Calculations on a neutral O vacancy (next to 3 Si) in CdGa2SiO6 (space group P-3m1) (40-atom cell) with r2SCAN yield an average nearest-neighbor outward relaxation at the defect site of 0.017 Å and a largest displacement of a host atom of 0.056 Å. Calculations on a neutral missing zinc atom (v$_{Zn}$) in ordered Mg$_{0.5}$Zn$_{0.5}$Pd (space group I4/mmm) (32 atoms/cell) with r2SCAN yield an average nearest-neighbor outward relaxation at the defect site of -0.012 Å and a largest displacement of a host atom of 0.108 Å.